Simulation summary

When C$_{16}$H$_{30}$CrO$_4$P$_2$ (space group P-1) is calculated with r2SCAN+rVV10, the CBM effective mass is 14.00 m0.
We ran r2SCAN on delta-TiH2 (space group Fm-3m) and found that its CIELAB lightness L* is 78, its a* value is 1, its CIELAB b* (+ yellow, − blue) is 4 and its C* is 4.
When ordered Hf$_{0.5}$Zr$_{1.5}$CTe (space group P3m1) is calculated with r2SCAN, the optical dielectric constant (real part, 633 nm) is 0.17 and the imaginary part of the dielectric function at 633 nm is 13.
We ran r2SCAN on Mn2FePt (space group I-4m2) and found that its reflectance (λ = 450 nm) is 56 %, its reflectance (λ = 550 nm) is 54 %, its reflectance (λ = 633 nm) is 52 % and its reflectance (λ = 650 nm) is 51 %.